| compound | space group | method | remark | result |
|---|---|---|---|---|
| VRuLa$_{2}$O$_{6}$ | P4/mmm, No. 123 | vdW-DF-cx | doubtful: it includes the strain energy of another functional's geometry | ΔH$_{f}$ -2.74 eV atom⁻¹ |
| WNbO$_{5}$ | I4mm, No. 107 | PET-OMAD-S (machine-learned potential) | - | volume per atom 18.3 Å3/atom |